Calculated properties

Crystal  Symmetry  System  Functional  Remark  Result
two-layer pseudowollastonite (CaSiO3)  C2/c  neutral vacant Si site, 4e (0, 0.84, 0.25), Si-rich environment  r2SCAN  -  energy of formation 11.45 eV
LaMgRh  Pnma  (100) surface, ending in half a plane of Mg over half a plane of Mg and La  r2SCAN  -  work function 2.80 eV
DyP5  P21/m  (10-1) surface, ending in P over DyP2  r2SCAN  -  specific surface energy 0.80 J m-2
2H-NbS2  -  neutral vacant Nb site, Nb-rich growth conditions  r²SCAN+rVV10  -  formation energy before relaxation 6.80 eV
tetragonal Cu2MgSnTe4(110) surface  I-4  terminated by Te over CuSn, from the bulk band edges  r²SCAN+rVV10  -  VBM depth below vacuum 5.10 eV
cubic Ti3VN4  Pm-3m  dilute Al solute  r2SCAN  it replaces V  solution energy at the solubility limit 0.84 eV; ΔV on adding the solute -1.2 Å³ per solute atom
tetragonal PuPd2Si2(101) surface  I4/mmm  terminated by a half layer of Pu over Pd  r2SCAN  -  outward relaxation of surface Pu atoms relative to the slab center -0.21 Å
MgZnO2  P3m1  Al on Zn's site, in the growth that favours it most  r²SCAN with HSE06 band edges  -  defect formation energy of the +1 charge state for E_F at the valence band edge -2.60 eV; defect formation energy of the 0 charge state for E_F at the valence band edge 0.86 eV
wurtzite InSb  -  Sb-on-In antisite  r²SCAN+rVV10 with HSE06 band edges  -  unpaired electron count at charge +2 0.00; unpaired electron count at charge +1 1; unpaired electron count at charge 0 0.00
calcite-type FeBO3(10-11) surface  R-3c  terminated by a half layer of Fe over O  r²SCAN+U  -  specific surface energy 1.27 J m-2
YCo3O6  C2/m  interstitial H  r²SCAN with HSE06 band edges  -  ZPL energy for hole capture by the 0 charge state 2.48 eV; lattice reorganization energy λ (h⁺ capture, initial q = 0) 0.68 eV; mean phonon energy of the q → q + 1 hole-capture transition with q = 0 48 meV; lower bound on the Huang–Rhys factor S for hole capture in charge state 0 14.3; classical barrier height E_b for nonradiative h⁺ capture at q = 0 1.18 eV; free-to-bound emission peak (radiative hole capture, initial q = 0) 1.80 eV
rock-salt AlN  -  Al self-interstitial  DD-RSH-CAM  further charges may be stable  (3+/2+) thermodynamic transition level above the valence band edge 3.39 eV; (3+/2+) thermodynamic transition level below the conduction band edge 3.39 eV; (2+/1+) thermodynamic transition level above the valence band edge 4.27 eV; (2+/1+) thermodynamic transition level below the conduction band edge 2.51 eV; (1+/1−) thermodynamic transition level above the valence band edge 5.42 eV; (1+/1−) thermodynamic transition level below the conduction band edge 1.36 eV
zinc-blende InP  F-43m  N on P's site next to Zn on In's site  HSE06  shallow levels aren't counted  charge state stable across the entire band gap -1 e
monoclinic Al2Si2O7  C2/c  vacant O site, 8f position, fractional coordinates 0.21, 0.42, 0.11, synthesis conditions most favouring the defect  r²SCAN with HSE06 band edges  further charges may be stable  formation energy with the Fermi level at midgap 1.57 eV
zinc-blende GaAs  F-43m  Al on Ga's site, in the growth that favours it most  r²SCAN with HSE06 band edges  -  defect formation energy of the 0 charge state for E_F at the valence band edge 0.03 eV
Pd8Al21  I41/a  (101) surface, ending in Al over PdAl2  r2SCAN  -  outward relaxation of surface Al atoms relative to the slab center -0.40 Å
orthorhombic ordered Ba0.25Sr0.75O  Cmmm  H at an interstitial site  r²SCAN with HSE06 band edges  -  (1+/1−) thermodynamic transition level above the valence band edge 3.08 eV; (1+/1−) thermodynamic transition level below the conduction band edge 1.09 eV
hexagonal Bi2Ge3O9  P63/m  Cl replacing O, 6h site at (0.07, 0.8, 0.25), under the most favorable growth conditions for the defect  r²SCAN with HSE06 band edges  -  defect formation energy of the +1 charge state for E_F at the valence band edge -0.62 eV; defect formation energy of the -1 charge state for E_F at the valence band edge 5.91 eV
trigonal AgScSe2(10-11) surface  P-3m1  terminated by a half layer of Ag over Se  r2SCAN  -  average surface stress (f_xx + f_yy)/2 (positive in tension) 0.4 N/m
β-Si3N4  P63/m  H at an interstitial site adjacent to O at an interstitial site  HSE06  the host may rearrange around H_i–O_i(-1)  spin magnetic moment in the -1 charge state 0 μB
tetragonal ordered In0.5Al0.5Sb  I-42d  Fe replacing In  r²SCAN+rVV10 with HSE06 band edges  -  unpaired electron count at charge 0 5; unpaired electron count at charge -1 4; unpaired electron count at charge -2 3
fluorite-type CaF2  -  Sb hopping between interstitial positions, triply positive  r2SCAN  4 of the search's elastic bands or relaxations gave no result, which could hide a lower path; r2SCAN's barrier changed by -0.60 eV from the smaller supercell to the larger, so it may not be converged in the cell's size  energy barrier for three-dimensional migration 2.00 eV
zinc-blende InAs  F-43m  I on As's site  HSE06  further charges may be stable  (2+/1+) thermodynamic transition level above the valence band edge 0.41 eV; (2+/1+) thermodynamic transition level below the conduction band edge 0.01 eV; (1+/0) thermodynamic transition level above the valence band edge 0.43 eV; donor ionization energy (1+/0) 0.00 eV
C  Fd-3m  As on C's site next to interstitial H  HSE06  As_C–H_i(+2) is lower with its parts further apart  (2+/1+) thermodynamic transition level above the valence band edge 0.69 eV; (2+/1+) thermodynamic transition level below the conduction band edge 4.62 eV
monoclinic Na2Ga2GeO6  C2/m  vanadium replacing Ga  HSE06  -  (2+/1+) thermodynamic transition level above the valence band edge 0.84 eV; (2+/1+) thermodynamic transition level below the conduction band edge 4.31 eV; (1+/0) thermodynamic transition level above the valence band edge 2.27 eV; donor ionization energy (1+/0) 2.88 eV; acceptor ionization energy (0/1−) 4.65 eV; (0/1−) thermodynamic transition level below the conduction band edge 0.50 eV
InGa3As4  P-43m  Sn on In's site, in the growth that favours it most  r²SCAN+rVV10 with HSE06 band edges  further charges may be stable  defect formation energy of the +1 charge state for E_F at the valence band edge -0.56 eV; defect formation energy of the 0 charge state for E_F at the valence band edge 0.43 eV
rhombohedral Ti4C3O(01-12) surface  R-3m  terminated by a half layer of Ti over a half layer of C, a half layer of Ti and CO  r2SCAN  -  specific surface energy 2.39 J m-2
anatase TiO2  -  vacancy-mediated Ti self-diffusion, net charge -4  r2SCAN  not checked against measurements  migration energy for a nearest-neighbour jump of 3.05 Å 1.89 eV
tetragonal Zn2GaPN4  I-4  vacant Zn site, Wyck. 2c, x/a = 0, y/b = 0.5, z/c = 0.25  r²SCAN with HSE06 band edges  further charges may be stable  unpaired electron count at charge -1 1; unpaired electron count at charge -2 0.00
MgO  Fm-3m  N on O's site next to a vacancy of Mg  PBE0  N_O–v_Mg can rearrange into a lower defect  (1+/1−) thermodynamic transition level above the valence band edge 2.39 eV; (1−/2−) thermodynamic transition level above the valence band edge 2.64 eV; (2−/3−) thermodynamic transition level above the valence band edge 4.77 eV
tetragonal CuInSiTe4(001) surface  I-4  terminated by a half layer of Si over 2 Te, from the bulk band edges  r²SCAN+rVV10  -  VBM depth below vacuum 5.25 eV
monoclinic ordered Mg0.5Zn0.5Se  Cm  Zn-on-Se antisite, at (0.93, 0, 0.32), Wyckoff 2a  r²SCAN+rVV10 with HSE06 band edges  further charges may be stable  ZPL energy for hole capture by the 0 charge state 1.61 eV; lattice reorganization energy λ (h⁺ capture, initial q = 0) 0.82 eV; mean phonon energy of the q → q + 1 hole-capture transition with q = 0 16 meV; lower bound on the Huang–Rhys factor S for hole capture in charge state 0 50.4; classical barrier height E_b for nonradiative h⁺ capture at q = 0 0.19 eV; free-to-bound emission peak (radiative hole capture, initial q = 0) 0.79 eV